First-principles data

formula; system; functional; remark; result
Si₃N₄(0001) (beta phase) with surface concentrations of 6.0 × 10¹⁴ F/cm² and 6.0 × 10¹⁴ NH/cm²; "etch step (*N)SiF3 + CHF3(g) → *N(CHF2) + SiF4(g) (CHF3 breaking the last Si-N back bond; once the site has reacted with 2 HF), 1.50 nm² surface cell"; ωB97M-V//r2SCAN+rVV10 with a CCSD(T) cluster correction; not checked against measurements; "pre-reaction adsorption energy, negative for a bound state -0.36 eV; overall reaction energy, separated reactants to separated products -0.45 eV; energy of the adsorbed product state with respect to the separated reactants -0.78 eV"
ZnF2(110); ligand transfer F* + AlCl(CH3)2 → CH3* + AlFCl(CH3), which hands CH3 to a top Zn atom (originally bonded to 5 F), 1.65 nm² cell; r2SCAN+rVV10; not checked against measurements; "pre-reaction adsorption energy, negative for a bound state -2.24 eV; overall reaction energy, separated reactants to separated products 0.32 eV; energy of the adsorbed product state with respect to the separated reactants -2.21 eV; E_des of the gaseous product 2.52 eV; net reaction energy including product desorption, relative to the separated reactants, for the lowest-energy surface form found 0.18 eV"
Ge(100)-2×1 with the dangling bond of every dimer atom saturated by one Cl; etch step (*Ge)2(*GeCl)GeCl + MeOH(g) → (*Ge)2(*GeCl)Ge(OCH3) + HCl(g) (MeOH replacing Cl), 1.28 nm² surface cell; HSE06-D3(BJ)//r2SCAN+rVV10; not checked against measurements; "pre-reaction adsorption energy (negative = favorable) -0.30 eV; overall reaction energy (isolated reactants to isolated products) 0.53 eV; energy change on forming the adsorbed products from the separated reactants 0.28 eV; desorption energy of the gas-phase product 0.25 eV"
otherwise H-covered Si(001)-2×1 with rebonded SB steps; reaction GaCl3(g) → GaCl2* + Cl* (dissociative adsorption) at the two atoms of the upper terrace's last dimer (bare Si and bare Si), 4.73 nm² cell; HSE06-D3(BJ)//r2SCAN+rVV10; not checked against measurements; "adsorption energy prior to reaction, negative for binding -1.78 eV; energy of the product relative to the separated reactants -2.87 eV"
clean GaN(11-20); "reaction Al(CH3)3(g) → Al(CH3)2* + CH3* (dissociative adsorption; Al(CH3)2 goes to the N atom and CH3 to the Ga atom) at two bonded surface atoms (bare Ga and bare N), 1.14 nm² cell"; r2SCAN+rVV10; not checked against measurements; "adsorption energy prior to reaction, negative for binding -2.74 eV; reaction energy relative to the separated reactants, product at the best site found -2.49 eV"
hydroxylated α-cristobalite SiO₂(101) (4.9 OH/nm², single silanols); "etch step (*O)GeF3 + HF(g) → *OH + GeF4(g) (HF breaking the last Ge-O back bond; once the site has reacted with 2 HF; Ge in place of the reacting Si atom; the site also has a dative bond to *OH), 1.63 nm² surface cell"; r2SCAN+rVV10; "not checked against measurements; the reference surface relaxed to a lower form"; "pre-reaction adsorption energy (negative = favorable) -0.55 eV; overall reaction energy (isolated reactants to isolated products) 0.34 eV; reaction energy from separated reactants to separated products at the most favorable site found 0.29 eV"
clean GaP(001)-(2×4) in the mixed-dimer model; "reaction Zn(CH3)2(g) → ZnCH3* + CH3* (dissociative adsorption; ZnCH3 goes to the P atom and CH3 to the Ga atom) at the two atoms of one dimer (bare Ga and bare P), 2.36 nm² surface cell"; r2SCAN+rVV10; not checked against measurements; "adsorption energy prior to reaction, negative for binding -0.58 eV; energy of the product relative to the separated reactants -1.43 eV"
adsorbate-free m-ZrO₂(1̄11); ligand transfer O* + Hacnac → O-H* + acnac* (acnac = 4-iminopent-2-en-2-olate), which hands acnac to a top Zr atom (originally bonded to 6 O), 1.33 nm² surface cell; rev-vdW-DF2//r2SCAN+rVV10; not checked against measurements; "pre-reaction adsorption energy, negative for a bound state -1.80 eV; E(product) − E(separated reactants) -1.71 eV; reaction energy (from the separated reactants to the product, in the surface's lowest form found) -1.97 eV"
chlorinated monoclinic HfO2(-111), with 9.2 Cl per nm²; ligand transfer Cl* + Sn(acac)2 → acac* + SnCl(acac), which hands acac to a top Hf atom (originally bonded to 4 O and 3 Cl), 1.31 nm² cell; RPBE//r2SCAN+rVV10; "not checked against measurements; includes the strain of a crowded layer"; pre-reaction adsorption energy, negative for a bound state 0.54 eV
otherwise H-covered Si(110); reaction SiHCl3(g) → SiHCl2* + Cl* (dissociative adsorption) at two bonded surface atoms (bare Ge and bare Ge), 1.25 nm² cell; HSE06-D3(BJ)//r2SCAN+rVV10 with a CCSD(T) cluster correction; not checked against measurements; "adsorption energy prior to reaction, negative for binding -0.44 eV; energy of the product relative to the separated reactants -1.77 eV"
α-AlF3(01-12) at its sixfold site; ligand transfer F* + Hhfac → hfac* + HF, which hands hfac to a top Al atom (originally bonded to 6 F), 1.92 nm² cell; HSE06-D3(BJ)//r2SCAN+rVV10; not checked against measurements; "pre-reaction adsorption energy, negative for a bound state -1.58 eV; overall reaction energy, separated reactants to separated products -0.88 eV; energy of the adsorbed product state with respect to the separated reactants -1.83 eV; E_des of the gaseous product 0.95 eV; net reaction energy including product desorption, relative to the separated reactants, for the lowest-energy surface form found -0.94 eV"
otherwise H-covered Si0.25Ge0.75(001)-2×1; reaction SiH2Cl2(g) → SiH2Cl* + Cl* (dissociative adsorption) at the two atoms of one dimer (bare Si and bare Si), 2.51 nm² cell; rev-vdW-DF2//r2SCAN+rVV10; "not checked against measurements; one random arrangement of the alloy"; "adsorption energy prior to reaction, negative for binding -0.40 eV; energy of the product relative to the separated reactants -2.13 eV"
hydroxylated bixbyite In₂O₃(111) with 3.4×10¹⁴ cm⁻² bridging OH groups; reaction O-H* + In(acac)3 → O-In(acac)2* + Hacac (first ligand exchange), 1.78 nm² surface cell; r2SCAN+rVV10; not checked against measurements; "adsorption energy prior to reaction, negative for binding -2.03 eV; reaction energy ΔE, separated reactants → separated products -0.39 eV; reaction energy at the most stable site found, from separated reactants to separated products -1.14 eV; pre-desorption reaction energy, from separated reactants to adsorbed products -1.66 eV; product desorption energy 1.26 eV"
otherwise H-covered Si(001)-2×1; "reaction Ge2H6(g) → GeH3* + GeH3* (dissociative adsorption; GeH3 goes to the Ga atom and GeH3 to the Si atom) at the two atoms of one dimer (bare Si and bare Ga), 2.36 nm² cell"; RPBE//r2SCAN+rVV10; not checked against measurements; "adsorption energy prior to reaction, negative for binding 0.21 eV; energy of the product relative to the separated reactants -0.46 eV"
a-InGaZnO₄ with 6.9 OH/nm²; etch step HF(g) → F (on 1 In) + H (on 1 O) (HF splitting its H-F bond, starting over Zn and O), 1.16 nm² surface cell; HSE06-D3(BJ)//r2SCAN+rVV10; "not checked against measurements; one patch of a glass that a learned potential made; the surface is metastable, as it has a lower form"; "pre-reaction adsorption energy, negative for a bound state -0.78 eV; E(product) − E(separated reactants) -0.74 eV"
bare NiAl(110); etch step SF6(g) → 2 F (each on 1 Al) + SF4 (on 1 Ni), where the SF4 is held only through its F, with no bond from its S to the surface (SF6 breaking its S-F bond), 0.92 nm² cell; r2SCAN+rVV10; not checked against measurements; "pre-reaction adsorption energy, negative for a bound state -0.21 eV; E(product) − E(separated reactants) -3.40 eV"